Computed values

- interstitial W in amorphous LaAlO3, charge +4, mean over cells: r2SCAN+rVV10 on r2SCAN geometries (remark: not checked against measurements; a learned potential made the glass; a lower path may be missing) migration barrier over 10 Å from the lowest-energy site 3.57 eV
- interstitial Ir in amorphous Y2Si2O7, charge +1, mean over cells: DD-PBE0 on r2SCAN geometries (remark: not checked against measurements; a learned potential made the glass; a lower path may be missing) migration barrier over 10 Å from the lowest-energy site 3.04 eV
- extra Rh atom in PSG with P:Si = 1:8, charge +1, mean over cells: HSE06 on r2SCAN geometries (remark: not checked against measurements; the glass is a bond-switching model) migration barrier over 10 Å from the lowest-energy site 1.23 eV
- an extra Ti atom in amorphous La2O3, charge +4, mean over cells: r2SCAN (remark: not checked against measurements; a learned potential made the glass; a saddle is unconfirmed; a lower path may be missing; the glass settles at the lowest site, which raises the barrier) migration barrier over 10 Å from the lowest-energy site 8.38 eV